Mg2MnGaN4 (Pmn21)
functional: HISS
maximum local spin moment: 1.980 μ_B

Cl5 Cs2 Ir1 O1(001) (Cmcm), slab thickness = 4.3 Å
functional: HISS
maximum local spin moment: 0.826 μ_B

F6 Os1 Rb2 (Fm3̄m)
functional: HSE06
maximum local spin moment: 1.666 μ_B

As1 Mn1 O8 Y2(100) (I4̄m2), slab thickness = 10.6 Å
functional: r²SCAN+rVV10
maximum local spin moment: 1.512 μ_B

Ba2 Bi1 Fe1 O6(110) (Fm3̄m), slab thickness = 11.7 Å
functional: HSE06
remark: not the ground state
maximum local spin moment: 3.279 μ_B

Cs2IrFCl5 (I4mm), (100) surface, 14.2 Å film
functional: r²SCAN+D3(BJ)
maximum local spin moment: 0.573 μ_B

KSr2RuO5 (Immm)
functional: HSE06
remark: not the ground state
maximum local spin moment: 1.817 μ_B

Li1 O6 Si2 Ti1(110) (C2/c), slab thickness = 12.6 Å
functional: r²SCAN+D3(BJ)
maximum local spin moment: 0.723 μ_B

Co1 Ir1 Ti4 (P4/mmm)
functional: PBEsol
remark: doubtful: the run may have ended in a false, metastable or unconverged electronic or spin state
maximum local spin moment: 0.000 μ_B

triclinic BiTaO₄, Nb_Bi (site 1 of 2), substituted fraction x = 1/4
functional: TASK
remark: doubtful: differences from other cells or methods may come from unequal k-meshes, smearings or other settings
maximum local spin moment: 1.576 μ_B

Lu2 O5 Si1 (P2₁/c), Hf_Lu (site 2 of 2), substituted fraction x = 1/8
functional: LMBJ
remark: doubtful: differences from other cells or methods may come from unequal k-meshes, smearings or other settings
maximum local spin moment: 0.647 μ_B

Ir1 O4 Rb4(100) (I4/m), slab thickness = 8.2 Å
functional: HISS
remark: not the ground state
maximum local spin moment: 1.504 μ_B

Ba1 Ce2 S5 Zn1 (I4/mcm)
functional: r2SCAN
maximum local spin moment: 0.970 μ_B

Ba2VO4 (I4/mmm), (001) surface, 6.6 Å film
functional: sX-LDA
maximum local spin moment: 1.117 μ_B

Au1 Mn1 O3 (P1̄)
functional: r²SCAN+rVV10
remark: not the ground state
maximum local spin moment: 3.374 μ_B

zircon GdVO₄
functional: PBE0
maximum local spin moment: 6.884 μ_B

Cl6 Fe1 Fr2 Na1(110) (Fm3̄m), slab thickness = 11.0 Å
functional: r²SCAN+rVV10
maximum local spin moment: 4.069 μ_B

As6 In7 N1 (R3m), V_In⁰ (site 1 of 7), 42-site supercell
functional: r²SCAN+D3(BJ)
maximum local spin moment: 0.967 μ_B

O8 U3 (P3̄1m)
functional: AM05+U
maximum local spin moment: 1.260 μ_B

Hg5SSeTe3 (Cm), neutral Hg vacancy (next to 4 Te), 30-atom cell
functional: optPBE-vdW
maximum local spin moment: 0.006 μ_B

O6 Ta2 V1 (C2/m), Cl_O (next to 1 Ta), substituted fraction x = 1/24
functional: r²SCAN+D3(BJ)
maximum local spin moment: 2.364 μ_B

Ba2 Bi1 Ir1 O6 (P1̄)
functional: HSEsol
remark: doubtful
maximum local spin moment: 1.023 μ_B

alpha-Ge₃N₄, Re_Ge (site 2 of 2), substituted fraction x = 1/12
functional: PBEsol
remark: doubtful: two programs disagree under PBEsol
maximum local spin moment: 0.427 μ_B

Cu1 O8 P2 Sr2(001) (C2/m), slab thickness = 6.3 Å
functional: HSE06
remark: not the ground state
maximum local spin moment: 0.765 μ_B